We ran r2SCAN+U on trigonal Fe₃CoKO₇ (P3, trigonal) and found that its E_form is -1.54 eV atom⁻¹.
We ran PBE on cubic YCa (Pm3̄m, cubic) and found that its E_form is 0.17 eV atom⁻¹.
We ran r2SCAN on orthorhombic RhMnSi (Ima2, orthorhombic) and found that its E_form is -0.72 eV atom⁻¹.
We ran r2SCAN+D4 on monoclinic symclosene (Cm, monoclinic) and found that its E_form is -0.30 eV atom⁻¹.
When tetragonal CuCsF₄ (I4/mcm, tetragonal) is calculated with r2SCAN, the E_form is -2.14 eV atom⁻¹.
We ran r2SCAN on apatite-type Sr₅P₃O₁₂Br and found that its E_form is -3.13 eV atom⁻¹.
When hexagonal YBaKF₆ (P6̄, hexagonal) is calculated with HSE06, the E_form is -3.90 eV atom⁻¹.
We ran r2SCAN on hexagonal Mg₃GdN₃ (P6₃/mmc, hexagonal) and found that its E_form is -1.12 eV atom⁻¹.
When triclinic Hg₂TeBr₆ (P1, triclinic) is calculated with r2SCAN+rVV10, the E_form is -0.41 eV atom⁻¹.
We ran r2SCAN+U on triclinic V₄CrO₆ (P1, triclinic) and found that its E_form is -2.25 eV atom⁻¹.
We ran optB86b-vdW on orthorhombic KTe₃ (Cmcm, orthorhombic) and found that its E_form is -0.40 eV atom⁻¹.
When rhombohedral Li₆KSbO₆ (R3̄m, rhombohedral) is calculated with PBE, the E_form is -1.84 eV atom⁻¹.
When Zr5Nb9C4 (P4mm) is calculated with r2SCAN, the E_form is -0.44 eV atom⁻¹.
We ran r2SCAN on monoclinic AlMgLiH₆ (P2, monoclinic) and found that its E_form is -0.25 eV atom⁻¹. As measured, AlMgLiH6 (P321) has a formation enthalpy of -186.4 kJ/mol, or -0.2147 eV/atom.
When rhombohedral Hf₇Ca₂O₁₆ (R3̄, rhombohedral) is calculated with r2SCAN, the E_form is -3.74 eV atom⁻¹.
When tetragonal Fe₃MnSbAs (P4mm, tetragonal) is calculated with r2SCAN, the E_form is -0.02 eV atom⁻¹.